First-principles data

HSE06 predicts that Bi2SSe2 in Pnma has a theoretical band-gap energy of 1.59 eV.
r²SCAN predicts that H2O2PtS2Sr2 in C2/m has a theoretical band-gap energy of 1.54 eV.
HSE06 gives Ca7Cu8MgO16 in P-4m2 a theoretical band-gap energy of 2.62 eV.
r2SCAN+rVV10 predicts that K2MgS4Si in P42/mcm has a theoretical band-gap energy of 2.63 eV.